OsK2CsO4 in I-4m2, no. 119, (1 0 0) facet, film thickness 16.0 Å; HSE06; valence band maximum below the vacuum level 3.97 eV
PdBa2PH in P2_1/m, no. 11, (0 1 0) facet, film thickness 8.8 Å; LDA; valence band maximum below the vacuum level 2.83 eV
wolframite-type NbGaO4, (0 1 0) facet, film thickness 5.6 Å; WC (remark: doubtful: the cells may differ in a second way, such as a distortion that only some of them made, so their differences needn't come from the stated change); valence band maximum below the vacuum level 7.46 eV
HgBa2O2Br2 in C2/m, no. 12, (0 1 0) facet, film thickness 8.5 Å; r²SCAN; valence band maximum below the vacuum level 5.36 eV
TiRhAs, (110) film, about 8 Å thick (on the ordered crystal's own axes), with P for the outermost As; HSE06; valence band maximum below the vacuum level 4.17 eV
ordered Cd0.5Zn0.5S in Pmc2_1, no. 26, (1 1 0) facet, film thickness 6.8 Å; r²SCAN; valence band maximum below the vacuum level 6.19 eV
KGeF3, (100) film, about 14 Å thick (on the ordered crystal's own axes), with Cs for the outermost K; HISS; valence band maximum below the vacuum level 5.47 eV
AlCdCl4 in P-1, no. 2, freestanding sheet, 1-layer; r2SCAN+D3(BJ); valence band maximum below the vacuum level 6.59 eV
ScYRb2S4, film, in (11-20) orientation,, ≈8 Å thick, Rb → Na substitution at the outermost Rb sites; GGA-PBEsol; valence band maximum below the vacuum level 4.42 eV
BiYO3 in R-3, no. 148, (0001) facet, film thickness 9.8 Å; GGA-PBEsol; valence band maximum below the vacuum level 6.25 eV
Sb2SSeI2 in Pm, no. 6, freestanding sheet, 1-layer; rVV10 (remark: doubtful); valence band maximum below the vacuum level 5.88 eV
VAuAg2S4 in I-42m, no. 121, (1 0 0) facet, film thickness 8.3 Å; HSE06; valence band maximum below the vacuum level 6.16 eV